an extra Co atom in amorphous Zr2Al2O7, charge 0, mean over cells' lowest sites by r2SCAN+rVV10 on r2SCAN geometries (remark: not checked against measurements; a learned potential made the glass; charge or spin leaves the guest in some cells) => solution energy relative to bulk Co 2.31 eV, dissolution energy with respect to a free Co atom -2.58 eV
Nb<sub>4</sub>N<sub>3</sub> (I4/mmm, #139), palladium atom occupying a niobium lattice site (Pd<sub>Nb</sub>), most stable of the symmetry-inequivalent sites, chemical-potential limits from the pure elements or the onset of spontaneous vacancies, other compounds neglected by PBEsol on r2SCAN geometries (remark: not checked against measurements) => heat of solution of bulk palladium at the Nb-rich limit 2.84 eV, heat of solution of bulk palladium at the N-rich limit 0.80 eV
interstitial Ni atom in phosphosilicate glass with P/Si ratio 1/8, q = -1 e, Fermi level in mid-gap, arithmetic mean over the global-minimum sites of the cells by PBEsol on r2SCAN geometries (remark: not checked against measurements; the glass is a bond-switching model) => solution energy relative to bulk Ni 3.63 eV, dissolution energy with respect to a free Ni atom -1.83 eV
TaN (P-6m2), Cd on Ta's site by r²SCAN (remark: not checked against measurements; a structure wasn't relaxed in its final electronic state) => dissolution energy of Cd with elemental bulk Cd and Ta as reference states 5.56 eV
Ti<sub>2</sub>CN (I4<sub>1</sub>/amd, #141), iridium atom occupying a carbon lattice site (Ir<sub>C</sub>), atomically ordered alloy by r²SCAN (remark: not checked against measurements) => defect formation energy of dissolved Ir, carbon chemical potential from diamond, Ir from its bulk 6.03 eV
amorphous LaAlO3, one N2 molecule, at one cell's lowest site, centred 2.43 Å from the nearest atom of the undisturbed glass, closest contact N to O 2.57 Å by rev-vdW-DF2 on r2SCAN+rVV10 geometries (remark: not checked against measurements; a learned potential made the glass; bonds of the glass change) => solution energy E<sub>sol</sub> (gas-phase reference, negative = bound) 1.21 eV
Ni (nickel) (Fm-3m, #225), interstitial sulfur atom (S<sub>i</sub>), ferromagnetic host, most favorable position, sulfur adjacent to 6 nickel atoms, supplied by H<sub>2</sub>S giving off H<sub>2</sub> by r2SCAN on rescaled RPBE geometries (remark: not checked against measurements; this functional tends to overestimate metals' moments) => E<sub>sol</sub> (no ZPE) 2.70 eV, heat of solution with the ZPE correction calculated in RPBE 2.64 eV
IrSi (iridium monosilicide) (Pnma, #62), interstitial sodium atom (Na<sub>i</sub>) by r²SCAN (remark: not checked against measurements; it pushes an atom of Ir off its site) => solution energy of Na relative to bulk Na 3.15 eV